Ba₂BiBrCl₆ (Imm2) | r2SCAN+rVV10 | ΔHf -2.17 eV per atom
LiPd2H (P-3m1) | DFT (r2SCAN) | ΔHf -0.21 eV per atom
Al₂CrO₆ (R3m) | DFT (r2SCAN) | ΔHf -2.50 eV per atom
HfGe (Fm3̄m) | DFT (r2SCAN) | ΔHf -0.70 eV per atom
NaPd₂Zn₃ (P6/mmm) | DFT (r2SCAN) | ΔHf -0.41 eV per atom
Pt2B (P63/mmc) | r2SCAN+rVV10 | ΔHf -0.19 eV per atom
NaLi₃Zn₂Cl₈ (P1) | r2SCAN+rVV10 | ΔHf -1.80 eV per atom
Hf₂TeI₂ (R3̄m) | r2SCAN+rVV10 | ΔHf -0.67 eV per atom
KMg₂Cd₂As₃ (P4̄m2) | DFT (PBEsol) | ΔHf -0.43 eV per atom
CaLuO(BO₃) (P2₁/m) | DFT (r2SCAN) | ΔHf -3.30 eV per atom
NaLi₂ (Fd3̄m) | DFT (r2SCAN) | ΔHf 0.04 eV per atom
YCd₃ (Fm3̄m) | DFT (PBEsol) | ΔHf -0.32 eV per atom
MgAlSiN₃ (Cc) | DFT (PBEsol) | ΔHf -1.34 eV per atom
NdCdOBr3 (P-3m1) | DFT (r2SCAN) | ΔHf -2.09 eV per atom
Zr₂RuH (I4/mcm) | DFT (PBE) | ΔHf -0.40 eV per atom
MoO₃·H₂O (Cmc2₁) | r2SCAN+rVV10 | ΔHf -1.65 eV per atom [experiment: H2MoO4 (white, P-1): formation enthalpy = -250 kcal/mol (298 K)]